First-principles data

Formula, Space group, System, Method, Remark, Fermi contact term for ⁶⁹Ga [MHz], Dipolar hyperfine coupling T(⁶⁹Ga) (A∥ = A_iso + 2T) [MHz]
beta-Ga₂O₃, -, "Be–Ca complex (Be_Ga–Ca_Ga), charge -1, spin 1/2, on the Ga site with 4 O at a mean 1.84 Å and the Ga site with 6 O at a mean 2.00 Å, about C1 symmetry, nucleus: Ga with 6 O at 1.92 to 2.06 Å, 2.06 Å from the atom with the most spin", HSE06, the isotropic part lacks core polarization, -48.0, 0.42
cubic In₂O₃, -, "Al–Ga complex (Al_In–Ga_In), charge +1, spin 1/2, on the In site with 6 O at a mean 2.18 Å and the In site with 6 O at a mean 2.19 Å, about C1 symmetry, nucleus: Ga with 5 O at 1.91 to 2.06 Å, part of the defect, 2.71 Å from the atom with the most spin", PBEsol on HSE06 geometries, the isotropic part lacks core polarization, -24.8, -0.45
HfO₄Zr, "Pc, no. 7", "Ga–W complex (Ga_Hf–W_Hf), polar orthorhombic phase, Hf and Zr in alternate (001) planes, charge 0, spin 1/2, about C1 symmetry, nucleus: Ga with 6 O at 1.93 to 2.25 Å, part of the defect, 3.71 Å from the atom with the most spin", HSE06, the isotropic part lacks core polarization, -0.76, 0.32
wurtzite GaN, "P6₃mc, no. 186", "Al–Cd complex (Al_Ga–Cd_Ga), charge 0, spin 1/2, about Cs symmetry, nucleus: Ga with 4 N at 1.92 to 1.96 Å, 5.16 Å from the atom with the most spin, mean of 2 alike", DD-PBE0 on HSE06 geometries, the isotropic part lacks core polarization, -14.3, 2.46